DFT results

Task: estimate the DFT-r2SCAN result for OsReLaSi2 (I-4m2, no. 119).
Answer: bulk modulus 133 GPa

Q: What does DFT-r2SCAN give for KAgC2N2 (P-31c, no. 163)?
A: The bulk modulus is 14 GPa.

Task: estimate the DFT-r2SCAN result for PtNi2 (C2/m, no. 12).
Answer: formation energy -0.1 eV per atom

Q: What does r2SCAN+rVV10 give for Cs2C14Te3 (P-1, no. 2)?
A: The shear modulus is 39 GPa and the Young's modulus is 96 GPa.

Q: What does r2SCAN+D4 give for BiVO4 (P21/m)?
A: The calculated band gap is 3.2 eV.

Task: estimate the DFT-r2SCAN result for the (0001) face of Pd3Ni3Ti2 (P6_3/mmc, no. 194) (no spin).
Answer: surface energy 2.0 J/m²

Task: estimate the DFT-HSE06 result for Al2YBO6 (P2_1/c, no. 14).
Answer: calculated band gap 7.2 eV

Task: estimate the DFT-HSE06 result for AlInLi2TeSe3 (Pc, no. 7).
Answer: calculated band gap 2.9 eV

Q: What does DFT-r2SCAN give for Zr2SmN3 (P-3m1, no. 164)?
A: The shear modulus is 150 GPa and the Young's modulus is 369 GPa.

Task: estimate the DFT-r2SCAN result for the (20-1) face of X2 phase Y2SiO5.
Answer: ionization energy 6.6 eV

Q: What does DFT-r2SCAN give for Ni2ZrHf (Pmma, no. 51)?
A: The root-mean-square Fermi velocity is 4.03 10⁵ m/s, the plasma frequency along a is 3.29 eV, the plasma frequency along b is 4.17 eV and the plasma frequency along c is 3.35 eV.

Task: estimate the DFT-r2SCAN result for ZnOs3La2 (P6_3/mmc, no. 194).
Answer: magnetic moment 0.0 μB per atom

Q: What does DFT-r2SCAN give for CrFe3As4 (P-42m)?
A: The density is 5.06 g/cm³, the energy above competing phases is 292 meV/atom, the cohesive energy is 3.51 eV/atom and the states at Fermi level is 0.15 per eV per atom.

Q: What does DFT-r2SCAN give for the (10-17) face of B6O3N4 (P31m, no. 157)?
A: The surface energy is 2.1 J/m².

Task: estimate the RPBE result for the (211) surface of EuPd3O4 (Pm-3n).
Answer: adsorption energy of CO by RPBE -1.45 eV

Task: estimate the DFT-r2SCAN result for Al3CuLa (I4mm, no. 107).
Answer: formation energy -0.5 eV per atom

Q: What does DFT-r2SCAN give for the (01-12) surface of Al2Rh4O9 (P-3c1)?
A: The surface energy is 1.7 J/m².

Q: What does r2SCAN+rVV10 give for Ti3KSb5 (P6/mmm, no. 191)?
A: The formation energy is -0.5 eV per atom.

Q: What does DFT-r2SCAN give for Ta2AgSe4 (Pmm2, no. 25)?
A: The density is 7.68 g/cm³ and the cohesive energy is 4.89 eV/atom.

Q: What does DFT-r2SCAN give for beta-VTeO4?
A: The bulk modulus is 37 GPa.

Task: estimate the DFT-r2SCAN result for CdLaON (R-3m, no. 166).
Answer: shear modulus 46 GPa and Young's modulus 123 GPa

Q: What does DFT-r2SCAN give for ZrSrBaO4 (P-42_1m, no. 113)?
A: The formation energy is -3.4 eV per atom.

Task: estimate the DFT-r2SCAN result for AlBeHgCuTe4 (Pc, no. 7).
Answer: bulk modulus 52 GPa

Task: estimate the DFT-r2SCAN result for the (100) face of Co3NbTa2Si3 (Imm2, no. 44) (no spin).
Answer: ionization energy 4.4 eV

Q: What does DFT-r2SCAN give for Nb8Fe13Si3 (P-3m1)?
A: The bulk modulus is 181 GPa.

Task: estimate the DFT-r2SCAN result for Mo6La2S9 (P-1, no. 2).
Answer: bulk modulus 70 GPa

Task: estimate the DFT-r2SCAN result for Sc6Cu7BiO14 (R-3, no. 148).
Answer: bulk modulus 143 GPa

Task: estimate the DFT-HSE06 result for Nb4Cu4BiLiCs10Te20 (C2, no. 5).
Answer: calculated band gap with spin-orbit coupling 0.76 eV

Q: What does DFT-r2SCAN give for MoB2O6 (P-1)?
A: The bulk modulus is 10 GPa.

Task: estimate the RPBE result for the (111) surface of TiSn3 (P42/mnm).
Answer: adsorption energy of N by RPBE -1.07 eV

Task: estimate the DFT-r2SCAN result for Rb3Ba5TiNb3O17 (P1, no. 1).
Answer: hole self-trapping energy 1.34 eV and depth of the self-trapped hole's level 2.71 eV

Task: estimate the DFT-r2SCAN result for H_i in HgPd8Ba3 (R3m, no. 160).
Answer: binding energy of one added H atom 0.45 eV, volume that one added H atom takes up 6.9 Å³ and change of the cell's net moment with one H atom added 0.00 μB